Boltzmann equation in r2SCAN, with Os's mass set to 101.1 gives OsSn (#198) (temperature: 300, grain: 50, mass of: Os, mass: 101.1) an orientation-averaged phonon thermal conductivity at 300 K from the Boltzmann transport equation using r²SCAN and a modified mass for one element of 4.43 W m-1 K-1, a phonon thermal conductivity κph in the highest-κ direction at 300 K, from the Boltzmann equation with r2SCAN and a modified mass for one element of 4.43 W m-1 K-1, a κ_lat along the lowest-conductivity axis (T = 300 K, BTE, r²SCAN, mass of one atomic species changed) of 4.43 W m-1 K-1, a κ_lat anisotropy ratio (max/min) at 300 K from the r2SCAN phonon BTE with mass substitution on a single element of 1.00, an isotopically pure average lattice thermal conductivity at 300 K (r2SCAN, BTE, one element's mass changed) of 4.48 W m-1 K-1 and an average phonon linewidth-to-frequency ratio at 300 K from the r2SCAN Boltzmann transport equation with the mass of one element modified of 1.25 %. Boltzmann equation in r2SCAN, with Si's mass set to 116.2 predicts that chalcopyrite MgSiAs2 (I-42d) (temperature: 300, mass of: Si, mass: 116.2) has an orientation-averaged phonon thermal conductivity at 300 K from the Boltzmann transport equation using r²SCAN and a modified mass for one element of 15.06 W m-1 K-1, a phonon thermal conductivity κph in the highest-κ direction at 300 K, from the Boltzmann equation with r2SCAN and a modified mass for one element of 15.94 W m-1 K-1, a κ_lat along the lowest-conductivity axis (T = 300 K, BTE, r²SCAN, mass of one atomic species changed) of 14.61 W m-1 K-1, a κ_lat anisotropy ratio (max/min) at 300 K from the r2SCAN phonon BTE with mass substitution on a single element of 1.09, an isotopically pure average lattice thermal conductivity at 300 K (r2SCAN, BTE, one element's mass changed) of 15.29 W m-1 K-1 and an average phonon linewidth-to-frequency ratio at 300 K from the r2SCAN Boltzmann transport equation with the mass of one element modified of 0.60 %. Boltzmann equation in r2SCAN, with Pt's mass set to 106.4 gives fluorite-type PtGa2 (#225) (temperature: 300, mass of: Pt, mass: 106.4) (remark: without scattering by electrons; metallic, and in good metals electrons carry most of the heat; the lattice part leaves out scattering by electrons, so may be too high) an orientation-averaged phonon thermal conductivity at 300 K from the Boltzmann transport equation using r²SCAN and a modified mass for one element of 4.91 W m-1 K-1, a phonon thermal conductivity κph in the highest-κ direction at 300 K, from the Boltzmann equation with r2SCAN and a modified mass for one element of 4.91 W m-1 K-1, a κ_lat along the lowest-conductivity axis (T = 300 K, BTE, r²SCAN, mass of one atomic species changed) of 4.91 W m-1 K-1, a κ_lat anisotropy ratio (max/min) at 300 K from the r2SCAN phonon BTE with mass substitution on a single element of 1.00, an isotopically pure average lattice thermal conductivity at 300 K (r2SCAN, BTE, one element's mass changed) of 4.93 W m-1 K-1 and a BTE-calculated LTC along the a axis at 300 K using r2SCAN with one element assigned a different mass of 4.91 W m-1 K-1. Boltzmann equation in r2SCAN, with In's mass set to 69.7 gives Rh2O3(II)-type indium(III) oxide (temperature: 300, grain: 20, mass of: In, mass: 69.7) an orientation-averaged phonon thermal conductivity at 300 K from the Boltzmann transport equation using r²SCAN and a modified mass for one element of 12.85 W m-1 K-1, a phonon thermal conductivity κph in the highest-κ direction at 300 K, from the Boltzmann equation with r2SCAN and a modified mass for one element of 13.18 W m-1 K-1, a κ_lat along the lowest-conductivity axis (T = 300 K, BTE, r²SCAN, mass of one atomic species changed) of 12.58 W m-1 K-1, a κ_lat anisotropy ratio (max/min) at 300 K from the r2SCAN phonon BTE with mass substitution on a single element of 1.05, an isotopically pure average lattice thermal conductivity at 300 K (r2SCAN, BTE, one element's mass changed) of 12.87 W m-1 K-1 and an average phonon linewidth-to-frequency ratio at 300 K from the r2SCAN Boltzmann transport equation with the mass of one element modified of 1.60 %. Boltzmann equation in r2SCAN, with Mg's mass set to 200.6 gives MgHgTe2 (#160) (temperature: 300, mass of: Mg, mass: 200.6) an orientation-averaged phonon thermal conductivity at 300 K from the Boltzmann transport equation using r²SCAN and a modified mass for one element of 1.72 W m-1 K-1, a phonon thermal conductivity κph in the highest-κ direction at 300 K, from the Boltzmann equation with r2SCAN and a modified mass for one element of 1.77 W m-1 K-1, a κ_lat along the lowest-conductivity axis (T = 300 K, BTE, r²SCAN, mass of one atomic species changed) of 1.62 W m-1 K-1, a κ_lat anisotropy ratio (max/min) at 300 K from the r2SCAN phonon BTE with mass substitution on a single element of 1.09, an isotopically pure average lattice thermal conductivity at 300 K (r2SCAN, BTE, one element's mass changed) of 1.75 W m-1 K-1 and an average phonon linewidth-to-frequency ratio at 300 K from the r2SCAN Boltzmann transport equation with the mass of one element modified of 4.33 %. Boltzmann equation in r2SCAN+rVV10, with Ga's mass set to 114.8 predicts that GaAlSb2 (#115) (temperature: 300, mass of: Ga, mass: 114.8) has an orientation-averaged phonon thermal conductivity at 300 K from the Boltzmann transport equation using r²SCAN and a modified mass for one element of 22.58 W m-1 K-1, a phonon thermal conductivity κph in the highest-κ direction at 300 K, from the Boltzmann equation with r2SCAN and a modified mass for one element of 23.74 W m-1 K-1, a κ_lat along the lowest-conductivity axis (T = 300 K, BTE, r²SCAN, mass of one atomic species changed) of 20.24 W m-1 K-1, a κ_lat anisotropy ratio (max/min) at 300 K from the r2SCAN phonon BTE with mass substitution on a single element of 1.17, an isotopically pure average lattice thermal conductivity at 300 K (r2SCAN, BTE, one element's mass changed) of 23.11 W m-1 K-1 and an average phonon linewidth-to-frequency ratio at 300 K from the r2SCAN Boltzmann transport equation with the mass of one element modified of 0.40 %. Boltzmann equation in r2SCAN, with Sn's mass set to 72.6 predicts that Cu2CdSnSeS3 (Cm) (temperature: 300, mass of: Sn, mass: 72.6) has an orientation-averaged phonon thermal conductivity at 300 K from the Boltzmann transport equation using r²SCAN and a modified mass for one element of 4.48 W m-1 K-1, a phonon thermal conductivity κph in the highest-κ direction at 300 K, from the Boltzmann equation with r2SCAN and a modified mass for one element of 5.21 W m-1 K-1, a κ_lat along the lowest-conductivity axis (T = 300 K, BTE, r²SCAN, mass of one atomic species changed) of 3.88 W m-1 K-1, a κ_lat anisotropy ratio (max/min) at 300 K from the r2SCAN phonon BTE with mass substitution on a single element of 1.34, an isotopically pure average lattice thermal conductivity at 300 K (r2SCAN, BTE, one element's mass changed) of 4.53 W m-1 K-1 and an average phonon linewidth-to-frequency ratio at 300 K from the r2SCAN Boltzmann transport equation with the mass of one element modified of 2.75 %. Boltzmann equation in r2SCAN+rVV10, with Cd's mass set to 200.6 predicts that Mg2HgCdS4 (#121) (temperature: 300, mass of: Cd, mass: 200.6) has an orientation-averaged phonon thermal conductivity at 300 K from the Boltzmann transport equation using r²SCAN and a modified mass for one element of 3.75 W m-1 K-1, a phonon thermal conductivity κph in the highest-κ direction at 300 K, from the Boltzmann equation with r2SCAN and a modified mass for one element of 4.59 W m-1 K-1, a κ_lat along the lowest-conductivity axis (T = 300 K, BTE, r²SCAN, mass of one atomic species changed) of 2.07 W m-1 K-1, a κ_lat anisotropy ratio (max/min) at 300 K from the r2SCAN phonon BTE with mass substitution on a single element of 2.22, an isotopically pure average lattice thermal conductivity at 300 K (r2SCAN, BTE, one element's mass changed) of 3.81 W m-1 K-1 and an average phonon linewidth-to-frequency ratio at 300 K from the r2SCAN Boltzmann transport equation with the mass of one element modified of 2.12 %. Boltzmann equation in r2SCAN, with Al's mass set to 114.8 gives CuAu-ordered InAlAs2 (P-4m2) (temperature: 300, mass of: Al, mass: 114.8) an orientation-averaged phonon thermal conductivity at 300 K from the Boltzmann transport equation using r²SCAN and a modified mass for one element of 27.34 W m-1 K-1, a phonon thermal conductivity κph in the highest-κ direction at 300 K, from the Boltzmann equation with r2SCAN and a modified mass for one element of 28.30 W m-1 K-1, a κ_lat along the lowest-conductivity axis (T = 300 K, BTE, r²SCAN, mass of one atomic species changed) of 25.41 W m-1 K-1, a κ_lat anisotropy ratio (max/min) at 300 K from the r2SCAN phonon BTE with mass substitution on a single element of 1.11, an isotopically pure average lattice thermal conductivity at 300 K (r2SCAN, BTE, one element's mass changed) of 27.36 W m-1 K-1 and an average phonon linewidth-to-frequency ratio at 300 K from the r2SCAN Boltzmann transport equation with the mass of one element modified of 0.91 %. Boltzmann equation in r2SCAN+rVV10, with Ge's mass set to 124 predicts that SrGaGeH (P3m1) (temperature: 300, grain: 20, mass of: Ge, mass: 124.0) has an orientation-averaged phonon thermal conductivity at 300 K from the Boltzmann transport equation using r²SCAN and a modified mass for one element of 7.26 W m-1 K-1, a phonon thermal conductivity κph in the highest-κ direction at 300 K, from the Boltzmann equation with r2SCAN and a modified mass for one element of 8.50 W m-1 K-1, a κ_lat along the lowest-conductivity axis (T = 300 K, BTE, r²SCAN, mass of one atomic species changed) of 4.76 W m-1 K-1, a κ_lat anisotropy ratio (max/min) at 300 K from the r2SCAN phonon BTE with mass substitution on a single element of 1.79, an isotopically pure average lattice thermal conductivity at 300 K (r2SCAN, BTE, one element's mass changed) of 7.60 W m-1 K-1 and an average phonon linewidth-to-frequency ratio at 300 K from the r2SCAN Boltzmann transport equation with the mass of one element modified of 0.85 %. Boltzmann equation in r2SCAN, with Ca's mass set to 87.6 predicts that aragonite calcium carbonate (temperature: 300, mass of: Ca, mass: 87.6) has an orientation-averaged phonon thermal conductivity at 300 K from the Boltzmann transport equation using r²SCAN and a modified mass for one element of 2.20 W m-1 K-1, a phonon thermal conductivity κph in the highest-κ direction at 300 K, from the Boltzmann equation with r2SCAN and a modified mass for one element of 2.41 W m-1 K-1, a κ_lat along the lowest-conductivity axis (T = 300 K, BTE, r²SCAN, mass of one atomic species changed) of 1.98 W m-1 K-1, a κ_lat anisotropy ratio (max/min) at 300 K from the r2SCAN phonon BTE with mass substitution on a single element of 1.22, an isotopically pure average lattice thermal conductivity at 300 K (r2SCAN, BTE, one element's mass changed) of 2.28 W m-1 K-1 and an average phonon linewidth-to-frequency ratio at 300 K from the r2SCAN Boltzmann transport equation with the mass of one element modified of 5.49 %. Boltzmann equation in r2SCAN+rVV10, with S's mass set to 127.6 predicts that kesterite Ag2ZnGeS4 (I-4) (temperature: 300, mass of: S, mass: 127.6) has an orientation-averaged phonon thermal conductivity at 300 K from the Boltzmann transport equation using r²SCAN and a modified mass for one element of 0.64 W m-1 K-1, a phonon thermal conductivity κph in the highest-κ direction at 300 K, from the Boltzmann equation with r2SCAN and a modified mass for one element of 0.69 W m-1 K-1, a κ_lat along the lowest-conductivity axis (T = 300 K, BTE, r²SCAN, mass of one atomic species changed) of 0.55 W m-1 K-1, a κ_lat anisotropy ratio (max/min) at 300 K from the r2SCAN phonon BTE with mass substitution on a single element of 1.26, an isotopically pure average lattice thermal conductivity at 300 K (r2SCAN, BTE, one element's mass changed) of 0.65 W m-1 K-1 and an average phonon linewidth-to-frequency ratio at 300 K from the r2SCAN Boltzmann transport equation with the mass of one element modified of 5.64 %.